{"formula": "Tl2Zn3Ga4S12", "sg": "I-4", "xc": "r2SCAN+rVV10", "atomic volume [Å3/atom]": 22.0}
{"formula": "sodium hafnium platinum antimonide Na2HfPtSb2", "sg": "P-4m2", "xc": "r2SCAN+rVV10", "atomic volume [Å3/atom]": 24.0}
{"formula": "cesium barium indium telluride CsBaInTe3", "sg": "C2/m", "xc": "r2SCAN+rVV10", "atomic volume [Å3/atom]": 44.0}
{"formula": "ScZn2O2N", "sg": "Cmcm", "xc": "HSE06+D3", "atomic volume [Å3/atom]": 11.7}
{"formula": "thallium hafnium sulfide Tl2HfS3", "sg": "P2_1/m", "xc": "r2SCAN+rVV10", "atomic volume [Å3/atom]": 25.1}
{"formula": "CaI2", "sg": "P-3m1", "xc": "r2SCAN+rVV10", "atomic volume [Å3/atom]": 40.2}
{"formula": "IrB2", "sg": "R-3m", "xc": "r2SCAN+rVV10", "atomic volume [Å3/atom]": 9.3}
{"formula": "intermetallic HoIrGa", "sg": "Pnma", "xc": "DFT (r2SCAN)", "atomic volume [Å3/atom]": 18.6}
{"formula": "NiAsP", "sg": "Pbca", "xc": "DFT (r2SCAN)", "atomic volume [Å3/atom]": 14.8}
{"formula": "neptunium aluminum silicide NpAl2Si2", "sg": "P-3m1", "xc": "DFT (r2SCAN)", "atomic volume [Å3/atom]": 20.4}
{"formula": "strontium tin sulfide Sr3SnS", "sg": "R-3c", "xc": "DFT (r2SCAN)", "atomic volume [Å3/atom]": 35.5}
{"formula": "magnesium indium selenide MgIn2Se4", "sg": "R-3m", "xc": "HSE06+D3", "atomic volume [Å3/atom]": 26.1}